Simulation summary

Sn3Si3N8 in Pm by r2SCAN => mixing enthalpy with respect to P63/m Si3N4 and P63/m Sn3N4 132.4 meV atom⁻¹